DFT results

Ni2PdPtSi4 (space group Pm), +1% (001) biaxial strain by MACE-MPA-0 (machine-learned potential) => energy relative to the unstrained cell 1.826 meV/atom, mean in-plane stress, positive in tension 2.108 GPa
Al3Ta2Sc2 (space group P6/mmm), -0.5% (0001) biaxial strain by PET-OMat-S (machine-learned potential) => energy relative to the unstrained cell 0.774 meV/atom, mean in-plane stress, positive in tension -1.364 GPa
MoSeTe (space group Pm), +1% uniaxial strain along [001] by rev-vdW-DF2 => energy relative to the unstrained cell 0.216 meV/atom, uniaxial stress, positive in tension 0.416 GPa
Y5Si3C (space group P63/mcm), +2.4% [1-100] uniaxial strain by MACE-MPA-0 (machine-learned potential) => energy relative to the unstrained cell 4.046 meV/atom, uniaxial stress, positive in tension 2.436 GPa
B27 titanium monosilicide, +1.2% shear deformation between [010] and [100] by PET-OMAD-S (machine-learned potential) => energy relative to the unstrained cell 0.895 meV/atom, shear stress 1.661 GPa
α-tin (space group Fd-3m), -1% (111) biaxial strain by GFN1-xTB (tight binding) => energy relative to the unstrained cell 2.238 meV/atom, mean in-plane stress, positive in tension -1.024 GPa
GeSi2 (space group Cm), +0.75% (001) biaxial strain by GFN1-xTB (tight binding) => energy relative to the unstrained cell 1.016 meV/atom, mean in-plane stress, positive in tension 0.954 GPa
antimony triselenide (Sb2Se3), atomically thin sheet, both in-plane lattice constants changed by +2% by PET-MAD-S 1.6 (machine-learned potential) => energy relative to the unstrained cell 2.971 meV/atom, mean in-plane stress, positive in tension 0.585 N/m